A phosphorus dopant on an oxygen site (site 2 of 2) in orthorhombic SrZrO3 [Pnma] (1 of 24 replaced) was studied in HSE06, where its a equals 5.939 angstrom, its cell parameter along the b axis equals 8.139 angstrom, its unit-cell edge length c equals 5.901 angstrom, its ⟨d_NN⟩ (dopant site, 2-fold coordination) equals 2.468 angstrom and its volume change per atom equals 3.387 %.
Within HSE12, a lutetium dopant on a zirconium site (site 2 of 2) in monoclinic Zr2Nb2WC5 [Cm] (1 of 6 replaced) is found to have a DOS near E_F (about ±0.4 eV) of 0.207 states/eV per atom.
a rhombohedral NiGeO3(0001) slab [R-3] (18.2 Å slab) was studied in r2SCAN+rVV10, where its largest atomic spin magnetic moment equals 1.682 μ_B.
rhombohedral Cd3Hg2SeTe4 [R3m] was studied in rVV10 (remark: doubtful: it includes the strain energy of another functional's geometry), where its heat of formation equals -0.26 eV/atom.
Within HSE06, a (100) film of Sc2Te (about 8 Å thick, with In for the outermost Sc) is found to have a calculated bandgap of 0.00 eV.
Within PBEsol, a cubic Mg2Si(111) slab [Fm-3m] (14.6 Å slab) is found to have a surface energy of 0.67 J m⁻².
Within PBEsol, cubic Ca3SnSe4 [Pm-3m] is found to have a compression modulus of 54 GPa.
cubic SrMgRh4 [F-43m] was studied in HSE06, where its heat of formation equals -0.26 eV/atom.
Within vdW-DF-cx, an orthorhombic Ti5Co6Cu(001) slab [Immm] (18.1 Å slab) is found to have a work function Φ of 3.96 eV.
orthorhombic ordered Mg0.5Cd0.5Se [Pmc2_1] was studied in r²SCAN, where its a equals 4.283 angstrom, its cell parameter along the b axis equals 7.394 angstrom and its unit-cell edge length c equals 6.957 angstrom.
an orthorhombic Pt5NiGe3(010) slab [Amm2] (17.3 Å slab) was studied in WC, where its work function Φ equals 4.96 eV.
Within r²SCAN, an antimony dopant on a silicon site in orthorhombic Pt3Si (1 of 8 replaced) is found to have a DOS near E_F (about ±0.4 eV) of 0.317 states/eV per atom.
tetragonal NiAgAl2 [P4/mmm] was studied in MACE-MPA-0 (machine-learned potential) (remark: without LO-TO splitting), where its highest phonon wavenumber at q = 0 (without LO–TO splitting) equals 305 cm⁻¹.
Sn3Si13 [Pm] was studied in HSEsol, where its calculated widest DOS gap near the Fermi level E_F equals 0.382 eV and its calculated energy gap between occupied and unoccupied states equals 0.382 eV.
Within PBEsol, TiAlTa2C4 [P2/m] is found to have a DOS near E_F (about ±0.4 eV) of 0.228 states/eV per atom.
Within r2SCAN+rVV10, hexagonal LaScCu4 [P6/mmm] is found to have a heat of formation of -0.20 eV/atom.
A neutral vacancy on the phosphorus sublattice (site 5 of 5) in rhombohedral InGa6P5As2 [R3m] (supercell size: 42 atoms, reference: pure elements) was studied in LDA (remark: doubtful: it includes the strain energy of another functional's geometry), where its formation energy equals 3.63 eV.
Within PBEsol, a tetragonal NbRuNiAl(100) slab [I-4m2] (6.0 Å slab) is found to have a surface energy of 2.48 J m⁻².
A platinum dopant on a palladium site in tetragonal Ca4PdAg [P4/mcc] (1 of 4 replaced) was studied in HSEsol, where its DOS near E_F (about ±0.4 eV) equals 0.552 states/eV per atom.
A ruthenium dopant on a rhodium site in rhombohedral BiRhF6 [R-3] (1 of 4 replaced) was studied in r²SCAN, where its energy of substitution equals -0.04 eV.
Within PBEsol+DMFT, a slab model of the (100) surface of CaFe2SiP (approximately 8 Å thick, with Y on the outermost Ca sites) (remark: doubtful: the cells may differ in a second way, such as a distortion that only some of them made, so their differences needn't come from the stated change) is found to have a largest lasting magnetic moment of any d shell in the paramagnetic regime of 0.910 μ_B, a max. instantaneous d moment of 1.856 μ_B and a quasiparticle mass enhancement factor m*/m_b of 1.846.
AlB2-type VB2 [P6/mmm] was studied in PBEsol+DMFT, where its largest lasting magnetic moment of any d shell in the paramagnetic regime equals 0.145 μ_B and its max. instantaneous d moment equals 1.762 μ_B.
A neutral vacancy on the silver sublattice in orthorhombic MgPtPdAg [Pmmm] (supercell size: 32 atoms) was studied in PBEsol, where its DOS near E_F (about ±0.4 eV) equals 0.448 states/eV per atom.
an orthorhombic IrB2(001) slab [Pmmn] (8.0 Å slab) was studied in r²SCAN, where its calculated bandgap equals 0.00 eV.
Within MACE-MPA-0 (machine-learned potential), a neutral vacancy on the barium sublattice in tetragonal BaMg2AuZn [I4mm] (supercell size: 25 atoms, reference: pure elements) is found to have a formation energy of 2.36 eV.
monoclinic InGa4Al3As8 [Pm] was studied in HSE06, where its calculated widest DOS gap near the Fermi level E_F equals 1.472 eV and its calculated energy gap between occupied and unoccupied states equals 1.472 eV.
Within PBEsol, a monoclinic Co3AlSi5(100) slab [C2/c] (11.4 Å slab) is found to have a DOS near E_F (about ±0.2 eV) of 0.494 states/eV per atom.
A neutral vacancy on the magnesium sublattice (site 1 of 3) in tetragonal Mg3TaIr4 [P4/mmm] (supercell size: 32 atoms) was studied in r²SCAN, where its DOS near E_F (about ±0.4 eV) equals 0.322 states/eV per atom.
Within LDA, orthorhombic Ga5AlP4Sb2 [Pmm2] is found to have a calculated widest DOS gap near the Fermi level E_F of 0.286 eV and a calculated energy gap between occupied and unoccupied states of 0.286 eV.
Within r²SCAN, a monoclinic FeCo4Ni8(100) slab [C2/m] (3.9 Å slab) is found to have a mean nearest-neighbour distance of 2.346 angstrom, an extent of the slab's atomic coordinates along the surface normal of 3.160 angstrom and a closest atom–atom distance of 2.267 angstrom.
Within HSE06, an antimony dopant on a selenium site in rhombohedral Ag3NO3Se [R3c] (1 of 4 replaced) (remark: doubtful) is found to have a net spin magnetisation per cell of 0.250 μ_B and a largest atomic spin magnetic moment of 0.086 μ_B.
Within HSE06, a tetragonal La3PtTe2(100) slab [I4/mmm] (6.7 Å slab) is found to have a work function Φ of 2.93 eV.